First-principles data

- Fm-3m NiSi2(111) on C2/m MgV2O6(001): r2SCAN+rVV10 shortest distance across 1.72 Å, interface dipole -0.02 eV
- Mo2S3/In2AsP(001) contact: r2SCAN with HSE06 band edges (remark: this method failed its lab check) electron barrier 0.25 eV, hole barrier 0.50 eV
- Te(10-10)/MgCl2(0001) heterojunction: r2SCAN+rVV10 with HSE06 band edges valence offset (film less substrate) 4.31 eV, conduction offset (film less substrate) -2.28 eV
- TiAl3(101) on a BaS(100) substrate: r2SCAN+rVV10 shortest distance across 2.37 Å, interface dipole 1.91 eV
- NiFe2O4(100) [spinel (110)]/GaAs(110) heterojunction: r2SCAN+rVV10 with HSE06 band edges valence offset (film less substrate) -1.51 eV, conduction offset (film less substrate) -0.31 eV
- PdAs2(100)/Si3Ge(210) [diamond structure (310)]: r2SCAN+rVV10 with HSE06 band edges (remark: this method failed a lab check: a barrier's change between two metals on one substrate) electron barrier 0.54 eV, hole barrier 0.28 eV
- PdCoO2(0001) on a Sn2S3(001) substrate: r2SCAN+rVV10 (remark: this method failed a lab check: work of separation) work of separation 2.13 J/m²
- ZrOS(110) on a Bi2MoO6(100) substrate: r2SCAN+rVV10 work of separation 1.36 J/m², shortest distance across 2.05 Å, interface dipole 0.63 eV
- ZnS0.1875Se0.4375Te0.375/ZnSe on GaAs(001): HSE06 with spin–orbit coupling electron barrier from the first layer into the second -0.231 eV, hole barrier from the first layer into the second 0.586 eV, computed first layer's gap 1.964 eV, computed second layer's gap 2.318 eV
- CaMoO4(112)/BeS(110) heterojunction: r2SCAN+rVV10 with HSE06 band edges valence offset (film less substrate) -2.40 eV, conduction offset (film less substrate) -1.66 eV
- amorphous P0.6Zr0.4O2.3 on monolayer WS2: r2SCAN meta-GGA (remark: a learned potential made the glass; this method failed its lab check) insulator density 3.006 g/cm³, insulator's optical permittivity 2.720
- cubic C(111) on an α-W(111) substrate: r2SCAN+rVV10 (remark: this method missed its lab check) static permittivity of the film along the normal 5.88
- crystalline Ir3Ag/amorphous ZrO2 gate stack, with 7 O/nm² at the interface: r2SCAN with HSE06 band edges (remark: a learned potential made the glass; doubtful) hole barrier 2.038 eV
- Cr2AlC(0001)/cubic ZrO2(111): r2SCAN+rVV10 with HSE06 band edges (remark: this method failed a lab check: a barrier's change between two metals on one substrate) electron barrier 1.22 eV, hole barrier 3.78 eV
- R-3c Ga2O3(0001) on P-3c1 Mg4Ta2O9(0001): r2SCAN+rVV10 with HSE06 band edges valence offset (film less substrate) 0.53 eV, conduction offset (film less substrate) -0.73 eV
- Pb(111) on Ta2O5(111) (B-type pentoxide structure): r2SCAN+rVV10 with HSE06 band edges electron barrier 0.85 eV